Calculated properties

- Hg₈Se₃Te₅ in P3m1, #156: PBEsol energy of formation -0.18 eV per atom
- MnNi₂Zn in R-3m, #166: SOGGA11 (remark: not the ground state; doubtful: it includes the strain energy of another functional's geometry) energy of formation -0.09 eV per atom
- PbZnSe₂ in P4/mmm, #123: MACE-MPA-0 (machine-learned potential) energy of formation -0.34 eV per atom
- AgNi₈CuSn₂ in P3m1, #156: r²SCAN energy of formation 0.09 eV per atom